crystal & space group & system & functional & ionization energy [eV] \\
\hline
corundum-type V2O3 (10-11) & No. 167 & film 6.0 angstroms in thickness & HSE06 & 5.2 \\